{"formula": "Fr3H7Mg2", "sg": "I4/mmm", "xc": "DFT (r2SCAN)", "formation energy [eV per atom]": -0.25}
{"formula": "Ca2AgGa3", "sg": "Cm", "xc": "DFT (r2SCAN)", "shear modulus [GPa]": 35.3, "Young's modulus [GPa]": 87.9, "Poisson ratio": 0.24, "density [g/cm³]": 5.13, "hydrostatic bulk modulus [GPa]": 56.5, "universal anisotropy index": 0.28}
{"formula": "O6PdRhTe", "sg": "P-31c", "xc": "DFT (r2SCAN)", "electrons per atom (filled shells, Pd 4d)": 8.2, "band centre from the Fermi level (filled shells, Pd 4d) [eV]": -3.02, "electrons per atom (filled shells, Rh 4d)": 7.1, "band centre from the Fermi level (filled shells, Rh 4d) [eV]": -2.83, "electrons per atom (filled shells, Te 5s)": 0.8, "band centre from the Fermi level (filled shells, Te 5s) [eV]": -10.48}
{"formula": "NbRu2Y", "sg": "Fm-3m", "xc": "DFT (r2SCAN)", "reflectance (450 nm) [%]": 49, "reflectance (550 nm) [%]": 54, "reflectance (633 nm) [%]": 55, "reflectance (650 nm) [%]": 57}
{"formula": "CmSi2", "sg": "I41/amd", "xc": "DFT (r2SCAN)", "largest spin moment within a sphere [μB]": 6.79}
{"formula": "Ag3Al4La2Mg", "sg": "P-4m2", "xc": "DFT (r2SCAN)", "width of hyperbolic range [eV]": 0.00, "mean interband ε2 from 800 to 2500 nm": 28}
{"formula": "AlLa2Pd3Si4", "sg": "P-4m2", "xc": "DFT (r2SCAN)", "resistivity times mean free path along worst axis [×10⁻¹⁶ Ω m²]": 43.8}
{"formula": "AuIn4RhSr2", "sg": "Amm2", "xc": "DFT (r2SCAN)", "wavelength (dip in reflectance) [nm]": 570, "reflectance (dip in reflectance) [%]": 49}